Computed values

Compound	Space group	System	Method	Remark	Activation energy for diffusion with a frozen-in vacancy concentration [eV]
hexagonal MoC	P-6m2	vacancy-assisted Be migration, C-site substitutional–vacancy pair, vacancy also on the C site	optB86b-vdW on r2SCAN geometries	the same calculation in r2SCAN missed its lab check	1.95
cubic RuAl	Pm-3m	vacancy-assisted Ti migration, begun from Ti on an Ru site and an Ru vacancy, lowest pair configuration with Ti relocated to an Al site	r2SCAN meta-GGA	this method missed its lab check; an upper bound	1.88
tetragonal MoSi₂	I4/mmm	vacancy-assisted Ir migration, begun from Ir on an Si site and an Si vacancy, lowest pair configuration with Ir relocated to an Mo site	optB86b-vdW on r2SCAN geometries	the same calculation in r2SCAN missed its lab check; may not be converged with the cell's size; an upper bound	0.04
Ru2Al3	I4/mmm	Bi migration by the vacancy mechanism, starting from Bi on Ru's site and a vacancy of Ru, whose lowest pair has Bi moved to Al's site	optB86b-vdW on r2SCAN geometries	the same calculation in r2SCAN missed its lab check; an upper bound	2.71
hexagonal HfB₂	P6/mmm	vacancy-assisted vanadium migration, Hf-site substitutional–vacancy pair, vacancy also on the Hf site	optB86b-vdW on r2SCAN geometries	the same calculation in r2SCAN missed its lab check; may not be converged with the cell's size	5.63
V2N	P-31m	Ag migration by the vacancy mechanism, on V's site, paired with a vacancy of V	RPBE on r2SCAN geometries	the same calculation in r2SCAN missed its lab check	2.24
cubic IrAl	Pm-3m	vacancy-assisted Os migration, Ir-site substitutional–vacancy pair, vacancy also on the Ir site	RPBE on r2SCAN geometries	the same calculation in r2SCAN missed its lab check; an upper bound	5.39
hexagonal TaN	P-6m2	vacancy-assisted Fe migration, N-site substitutional–vacancy pair, vacancy also on the N site	RPBE on r2SCAN geometries	the same calculation in r2SCAN missed its lab check; may not be converged with the cell's size; a lower path may be missing	1.34
tetragonal WSi₂	I4/mmm	vacancy-assisted Cd migration, Si-site substitutional–vacancy pair, vacancy also on the Si site	RPBE on r2SCAN geometries	the same calculation in r2SCAN missed its lab check; may not be converged with the cell's size	0.78
cubic ZrC	Fm-3m	vacancy-assisted Co migration, Zr-site substitutional–vacancy pair, vacancy also on the Zr site	RPBE on r2SCAN geometries	the same calculation in r2SCAN missed its lab check; a lower path may be missing	1.82
Ni2Al3	P-3m1	Cd migration by the vacancy mechanism, starting from Cd on Ni's site and a vacancy of Ni, whose lowest pair has Cd moved to Al's site	RPBE on r2SCAN geometries	the same calculation in r2SCAN missed its lab check; an upper bound	1.87
hexagonal ZrB₂	P6/mmm	vacancy-assisted Ir migration, Zr-site substitutional–vacancy pair, vacancy also on the Zr site	RPBE on r2SCAN geometries	the same calculation in r2SCAN missed its lab check; may not be converged with the cell's size	3.99
trigonal W₂C	P-31m	vacancy-assisted Mg migration, W-site substitutional–vacancy pair, vacancy also on the W site	PBEsol on r2SCAN geometries	the same calculation in r2SCAN missed its lab check	3.17
cubic Mo₃Si	Pm-3n	vacancy-assisted Mn migration, Mo-site substitutional–vacancy pair, vacancy also on the Mo site	RPBE on r2SCAN geometries	the same calculation in r2SCAN missed its lab check; an upper bound	2.21
NbN	P-6m2	Sc migration by the vacancy mechanism, on Nb's site, paired with a vacancy of Nb	RPBE on r2SCAN geometries	the same calculation in r2SCAN missed its lab check	2.42
cubic NiSi₂	Fm-3m	vacancy-assisted Co migration, Ni-site substitutional–vacancy pair, vacancy also on the Ni site	PBEsol on r2SCAN geometries	the same calculation in r2SCAN missed its lab check; an upper bound	3.80
cubic TiC	Fm-3m	vacancy-assisted Sn migration, C-site substitutional–vacancy pair, vacancy also on the C site	RPBE on r2SCAN geometries	the same calculation in r2SCAN missed its lab check	2.51
cubic NbC	Fm-3m	vacancy-assisted Ca migration, Nb-site substitutional–vacancy pair, vacancy also on the Nb site	RPBE on r2SCAN geometries	the same calculation in r2SCAN missed its lab check; the ideal crystal is unstable in this method	4.84
cubic AuAl₂	Fm-3m	vacancy-assisted Cd migration, Al-site substitutional–vacancy pair, vacancy also on the Al site	PBEsol on r2SCAN geometries	the same calculation in r2SCAN missed its lab check	0.91
cubic RhAl	Pm-3m	vacancy-assisted K migration, Rh-site substitutional–vacancy pair, vacancy also on the Rh site	PBEsol on r2SCAN geometries	the same calculation in r2SCAN missed its lab check; may not be converged with the cell's size; an upper bound	3.09
cubic Ni₃Si	Pm-3m	vacancy-assisted Ca migration, Ni-site substitutional–vacancy pair, vacancy also on the Ni site	optB86b-vdW on r2SCAN geometries	the same calculation in r2SCAN missed its lab check	0.59
TiSi	Pnma	Cu migration by the vacancy mechanism, on Si's site, paired with a vacancy of Si, axes b < c < a	RPBE on r2SCAN geometries	the same calculation in r2SCAN missed its lab check; an upper bound	2.77
cubic OsAl	Pm-3m	vacancy-assisted Mn migration, Al-site substitutional–vacancy pair, vacancy also on the Al site	PBEsol on r2SCAN geometries	the same calculation in r2SCAN missed its lab check	4.84
hexagonal Ti₅Si₃	P6₃/mcm	vacancy-assisted Ca migration, Ti-site substitutional–vacancy pair, vacancy also on the Ti site	PBEsol on r2SCAN geometries	the same calculation in r2SCAN missed its lab check; an upper bound	2.67
cubic RuSi	Pm-3m	vacancy-assisted Cd migration, Si-site substitutional–vacancy pair, vacancy also on the Si site	optB86b-vdW on r2SCAN geometries	the same calculation in r2SCAN missed its lab check; may not be converged with the cell's size	2.10
cubic NiAl	Pm-3m	vacancy-assisted Ir migration, Ni-site substitutional–vacancy pair, vacancy also on the Ni site	PBEsol on r2SCAN geometries	the same calculation in r2SCAN missed its lab check	3.30
tetragonal CuAl₂	I4/mcm	vacancy-assisted Sb migration, Al-site substitutional–vacancy pair, vacancy also on the Al site	r2SCAN meta-GGA	this method missed its lab check; an upper bound	0.46
hexagonal MoP	P-6m2	vacancy-assisted Os migration, P-site substitutional–vacancy pair, vacancy also on the P site	RPBE on r2SCAN geometries	the same calculation in r2SCAN missed its lab check; an upper bound	1.22
hexagonal Ta₂AlC	P6₃/mmc	vacancy-assisted Mn migration, Al-site substitutional–vacancy pair, vacancy also on the Al site	PBEsol on r2SCAN geometries	the same calculation in r2SCAN missed its lab check	0.96
tetragonal TiAl₃	I4/mmm	vacancy-assisted Mn migration, begun from Mn on an Al site and an Al vacancy, lowest pair configuration with Mn relocated to an Ti site	RPBE on r2SCAN geometries	the same calculation in r2SCAN missed its lab check; a lower, disordered structure isn't counted; an upper bound	0.76
cubic RuTi	Pm-3m	vacancy-assisted In migration, Ti-site substitutional–vacancy pair, vacancy also on the Ti site	PBEsol on r2SCAN geometries	the same calculation in r2SCAN missed its lab check; an upper bound	2.76
TaC	Fm-3m	Be migration by the vacancy mechanism, on Ta's site, paired with a vacancy of Ta	PBEsol on r2SCAN geometries	the same calculation in r2SCAN missed its lab check; the lowest pair isn't fully relaxed	4.40